Simulation summary

(010) surface of fluorinated β-Ga2O3, 11.6 F atoms/nm², ligand transfer F* + AlCl(CH3)2 → Cl* + AlF(CH3)2, which hands Cl to a top Ga atom (originally bonded to 3 F and 2 O; already with 1 Cl in place of as many F), lateral cell area of 1.37 nm² / RPBE//r2SCAN+rVV10 (remark: not checked against measurements; the surface is metastable, as it has a lower form) / ΔE_ads before reaction (negative if bound) -0.52 eV
am-InGaZnO4, Zn atom (bonded to 3 O; to 4 O without the defect; 2.68 Å from the defect) at interstitial H (charge -1; as a hydroxyl; nearest metals Ga at 2.4 Å, Zn at 2.7 Å, In at 2.7 Å, Ga at 2.9 Å and Ga at 3.0 Å) / r²SCAN (remark: such values missed their lab check; a learned potential made the glass; metals trap two of the electrons, and in HSE06 such forms are almost never as stable as charge +1; includes a lasting rearrangement of the glass) / ⁶⁷Zn quadrupolar coupling constant C_Q 51.3 MHz / EFG asymmetry parameter η 0.28
fragmentation pathway [ZnF2]⁺ → ZnF + [F]⁺ (gas phase) / ωB97M-V//ωB97X-D3(BJ) (remark: not checked against measurements) / ΔE_diss(0 K) 8.90 eV
the reaction cyclo[C(CHCH2)CHCHCHCHCH]* → cyclo[C(CHCH)CHCHCHCHCH]* + H* on Mo(111) / RPBE//rev-vdW-DF2 / activation energy (Ea) relative to the adsorbed reactant state 0.86 eV / transition-state energy referenced to the vapour-phase reactant -0.27 eV
SiH3I* → SiH2I* + H* step on ruthenium/silicon-terminated CsCl-type RuSi(110) / rev-vdW-DF2 (remark: not checked against measurements; a pose with a barely broken bond is lower) / reaction energy relative to isolated adsorbed species, without coadsorbate interactions -0.11 eV
α-Al2O3 (space group R-3c), interstitial H next to interstitial O, charge 0, spin 1/2, about C1 symmetry, nucleus: O with 4 Al at 1.83 to 2.04 Å, 3.81 Å from the atom with the most spin / PBEsol on HSE06 geometries (remark: this charge is never the stable one) / a_iso(¹⁷O) -14.2 MHz / b(¹⁷O) in A∥ = a + 2b -5.87 MHz / ¹⁷O quadrupole coupling constant 2.19 MHz / spin density integrated over the atom's Voronoi cell 0.034 electrons
P substituting for Co at the coincidence interface of Si-terminated CoSi2(111) with Ru(0001), area per solute 0.86 nm², surface cell ratio 7:13, relative rotation 5.2°, residual Ru strain 2% / 2% / GGA-PBEsol (remark: not checked against measurements; an idealized interface, with no sites tried inside the Ru) / lowest segregation energy, referenced to a substitutional site in bulk CoSi2 (negative values favour segregation) -0.58 eV
Sb in place of one Si atom in the top plane of the Si-terminated NbSi2(10-12) surface / rev-vdW-DF2 (remark: this method missed its lab check on pure metals) / Sb-on-Si defect formation energy E_f (chemical potentials: gas-phase SbH3 − 3/2 H2 for Sb, elemental solid for Si) -2.08 eV / E_segr from a like site at 4.1 Å depth to this site (negative if exothermic) -1.96 eV
monoclinic (P21/c) Hf0.5Zr0.5O2 with Sc on 6.25% of the cation sites and W on 3.12% of the cation sites, stress-free, one quasi-random Zr15Hf14Sc2WO64 cell / r2SCAN+rVV10 / β angle 99.2 degrees / volume per cation site 34.47 Å3
otherwise H-covered 4H-SiC(000-1) with bilayer steps, reaction SiCl4(g) → SiCl3* + Cl* (dissociative adsorption) at two neighbouring atoms of a step's edge (bare Si and bare Si), 2.62 nm² cell / HSE06-D3(BJ)//r2SCAN+rVV10 (remark: r2SCAN+rVV10 missed its lab check on barriers; a spin crossing wasn't calculated; its electronic state is in doubt) / activation energy from the adsorbed state 0.44 eV / backward reaction barrier 3.40 eV / ΔE‡_overall, largest rise from any state to a subsequent one 0.44 eV
pristine bixbyite-type Y2O3(111), Mo atom (in ClMoO2; bonded to 2 O and Cl, and to 2 O of the surface) of reacted MoO2Cl2 (split into ClMoO2 (on O and Y) and Cl (on Y)), 0.52 nm⁻² coverage / r2SCAN on r2SCAN+rVV10 geometries (remark: other products may be lower) / Bader charge on Mo in the ground state 2.59 e
*CCHCH2CHCCH2CH2CHO + *O → *CCHCH2CHCCH2CH2CO + *OH on Ir(111) / optB88-vdW//rev-vdW-DF2 (remark: the same calculation in rev-vdW-DF2 missed its lab check) / activation barrier from reactants adsorbed at infinite separation 0.72 eV
4-atom Rh nanocluster on β-Si3N4(10-10) whose surface holds 4.5 NH2 and 4.5 NH per nm², adsorption only, no surface reaction / r2SCAN+rVV10 (remark: this method missed its lab check; may include a change of the surface itself; an atom lies within the surface; a lower flat form between the capping groups may have been missed; the flat form isn't level) / energy of the heaped or upright form less the flat-lying form -0.53 eV
reaction SiI* → I* + Si* on Si-terminated hexagonal MoSi2(10-11) / RPBE//rev-vdW-DF2 (remark: not checked against measurements; the surface itself rearranges) / reaction energy relative to isolated adsorbed species, without coadsorbate interactions -0.12 eV
180° domain wall on (21-30) in wurtzite-type AlN containing a N vacancy, IDB* inversion boundary, one kink per 2½ unit cells, kink-migration step, biaxial strain of +4% ⊥ P, defect charge q = +1, one defect per 83 Å² of boundary / r2SCAN+rVV10 (remark: not checked against measurements; uncorrected for its images' field, which can attract the wall) / energy barrier for the domain wall to step through the defect in the easier direction 0.404 eV / energy barrier for the domain wall to step through the defect in the harder direction 0.406 eV / highest overall energy barrier for domain-wall motion past the defect in the easier direction 0.825 eV / overall energy barrier for the domain wall to pass the defect, harder direction 0.845 eV
Zn-W co-doped wurtzite AlN with 25% Zn and 8.33% W on the cation sites, zero stress, one Al32Zn12W4N48 special quasirandom structure (SQS) / r2SCAN+rVV10 (remark: the gap is narrow, which makes responses unsure) / mean Z*⊥(N), perpendicular to c -2.54 e / mean Born dynamical charge of N along [0001] or [001] (c axis) -2.72 e
Sc(C2H5)Br2* dissociation into ScBr2* and C2H5* on the Al/Sc-terminated Al3Sc(111) surface / r2SCAN+rVV10//rev-vdW-DF2 (remark: the same calculation in rev-vdW-DF2 missed its lab check) / activation energy (Ea) relative to the adsorbed reactant state 0.58 eV
Si-C bond-breaking step in wet etching of low-k OSG (modeled by the SiF3-CH3 cluster) by aqueous F⁻, 1 further explicit water, etchant at 1 mol/L, associative path / DLPNO-CCSD(T)/CBS//B3LYP-D4 plus ωB97M-V/SMD solvation (remark: this method missed its lab check; the vibrations don't confirm a saddle; with so few waters the separated reactants lie too high, so the etchant seems too reactive) / ΔG(separated reactants → transition state 2) for forming the Si–O bond at 25 °C -8.6 kJ mol⁻¹
amorphous indium gallium oxide with an atomic In:Ga ratio of 1:1, In atom (neighbours O at 2.04, 2.05, 2.11 and 2.14 Å; nearest metal Ga at 3.35 Å; 4.82 Å from the defect) at an O vacancy (charge +1; the missing O was bonded to 3 Ga; nearest metals Ga at 1.9 Å, Ga at 2.1 Å, Ga at 2.3 Å, Ga at 3.3 Å and In at 3.4 Å) / HSE06 on r2SCAN geometries (remark: not checked against measurements; a learned potential made the glass; the structure isn't a minimum in HSE06; it may ionize in a larger cell; this method's Ga and In couplings were 30 to 70% too small in two measured radicals; the isotropic part lacks core polarization; this form is never the stable one in HSE06) / isotropic hyperfine interaction with the indium-115 nucleus 120 MHz / smallest-magnitude principal value of the ¹¹⁵In hyperfine tensor 117 MHz / principal hyperfine parameter Aii of ¹¹⁵In (second largest in magnitude) 118 MHz / ¹¹⁵In hyperfine coupling tensor principal component (largest in magnitude) 126 MHz
amorphous indium zinc oxide with an atomic In:Zn ratio of 1:3, O atom (bonded to 3 In and 1 Zn; 3.97 Å from the defect) at an O vacancy holding one H (charge -1; as H on metal; the missing O was bonded to 2 In and 2 Zn; nearest metals Zn at 1.8 Å, In at 2.0 Å, In at 2.3 Å, Zn at 2.4 Å and Zn at 3.3 Å) / HSE06 on r2SCAN geometries (remark: such values missed their lab check; a learned potential made the glass; it may ionize in a larger cell; metals trap two of the electrons, and in HSE06 such forms are almost never as stable as charge +1) / NQCC C_Q for ¹⁷O 1.80 MHz
splitting of a free CF3CHFCHF2 molecule into neutral CHF2CFCF3 and H fragments, parent molecule: 1,1,1,2,3,3-hexafluoropropane / r2SCAN-D4//ωB97X-D3(BJ) (remark: not checked against measurements) / bond cleavage energy at 0 K 4.05 eV
aqueous [Ge(C2H3O2)(C2H4O2)(OH)3], trigonal bipyramidal, singlet, ligand bound by 2 carboxyl O, protonated at carboxyl O; ligand, in any protonation state: acetate / B3LYP-D4/C-PCM with no outer waters / O–H bond length for the most positively charged H 0.971 angstrom / zero-point energy (ZPE) 407.2 kJ mol⁻¹ / coordination number of germanium 5
gaseous Hf(MeCp)Me⁻, anion of: methyl(methylcyclopentadienyl)hafnium / ωB97M-V//ωB97X-D3(BJ) / multiplicity of the electronic ground state 2
one Cr atom on free-standing pristine monolayer 1T-HfS2, at the transition state for passing through / r2SCAN+rVV10 / d⊥ from the sheet mid-plane 0.33 angstrom / QB(Cr) 0.85 e / shortest Cr–S distance d_min 2.33 angstrom / shortest Cr–Hf distance d_min 2.56 angstrom / E_def of the sheet 3.47 eV